amorphous SiO2 with a surface OH density of 4.1 nm⁻², etch step (*O)2SiF2 + NH3(g) → (*O)SiF2(NH2) + *OH (NH3 breaking the Si-O back bond; once the site has reacted with 1 HF), at the Si that starts bonded to F at 1.57, F at 1.58, O at 1.59 and O at 1.61 Å, whose 1.59 Å bond breaks, 1.45 nm² cell by HSE06-D3(BJ)//r2SCAN+rVV10 with a CCSD(T) cluster correction (remark: r2SCAN+rVV10 missed its lab check on barriers; a higher saddle may lie on the way; one patch of a glass that a learned potential made; one site of one small amorphous model; other bonds change too; the saddle covers only part of the step; the surface is metastable, as it has a lower form) => E_act (adsorbed reactants → TS) 1.59 eV, TS energy relative to isolated reactants 0.81 eV, reverse barrier height 0.71 eV
bare (0001) face of ruthenium, reaction Ru(cymene)(chd) → Ru(cymene)* + chd* (Ru(cymene)(chd) = (1,3-cyclohexadiene)(p-cymene)ruthenium), 1.01 nm² cell by rev-vdW-DF2//r2SCAN+rVV10 (remark: r2SCAN+rVV10 missed its lab check on barriers; a higher saddle may lie on the way; crowded by its periodic images; the adsorbed molecule has a nearly broken bond) => surface reaction barrier starting from the adsorbed state 0.53 eV
hydroxylated monoclinic ZrO2(-111) with 4.5×10¹⁴ cm⁻² bridging OH groups, reaction O-Hf(NMe2)3* + H2O → O-Hf(NMe2)2(OH)* + HNMe2 (co-reactant's ligand exchange; following O-H* + Hf(NMe2)4 → O-Hf(NMe2)3* + HNMe2; the grafted Hf is bonded to two O of the surface), 1.33 nm² cell by HSE06-D3(BJ)//r2SCAN+rVV10 (remark: r2SCAN+rVV10 missed its lab check on barriers; the barrier may be largely the molecule's release from another site) => barrier height referenced to the adsorbed state 1.33 eV, ETS relative to separated reactants 0.15 eV, barrier for the back reaction of the adsorbed products 0.97 eV
clean AlN(10-10), etch step HF(g) → F (on 1 Al) + H (on 1 N) (HF splitting its H-F bond, starting over Al and N), 0.93 nm² cell by r2SCAN+rVV10 (remark: not checked against measurements; no saddle was found) => ΔE‡ relative to the initial state of the path 0.00 eV
hydrogen-terminated silicon (110) surface with one H atom on each topmost Si, reaction Si-H* + GeH4 → Si-GeH3* + H2, 1.25 nm² cell by rev-vdW-DF2//r2SCAN+rVV10 (remark: r2SCAN+rVV10 missed its lab check on barriers) => surface reaction barrier starting from the adsorbed state 2.20 eV, ETS relative to the separated reactants 2.05 eV
amorphous MgAl2O4, reaction Al-O + H2O → Al-OH + H-O of one molecule with one Al-O bond, at the bond with the lowest transition state found by PBE0-D3(BJ) on r2SCAN+rVV10 geometries (remark: barely checked against measurements; a learned potential made the glass; probably about 0.2 eV too low, to judge by coupled cluster on molecules; the search is unsure in glasses with a metal; the molecule may have easier ways to react; includes the molecule's move from another atom, where it may react more easily) => ETS − E(lowest state of the molecule beside the bond) 0.53 eV
amorphous Si2N2O (1.7 NH2/nm², 3.4 OH/nm², 3.4 NH/nm²), reaction N-H* + GeCl4 → N-GeCl3* + HCl, 1.18 nm² cell by r2SCAN+rVV10 (remark: this method missed its lab check on barriers; includes a surface proton's move; its edge-sharing tetrahedra may be unusually reactive; one patch of a glass that a learned potential made; the slab has a lower form) => surface reaction barrier starting from the adsorbed state 0.71 eV
clean Al0.5Ga0.5N(10-10) surface, reaction NH3(g) → NH2* + H* (dissociative adsorption; NH2 goes to the Ga atom and H to the N atom) at two bonded surface atoms (bare Ga and bare N), 1.27 nm² cell by HSE06-D3(BJ)//r2SCAN+rVV10 (remark: r2SCAN+rVV10 missed its lab check on barriers; one random arrangement of the alloy; the adsorbed state is at another site) => barrier height referenced to the adsorbed state 1.16 eV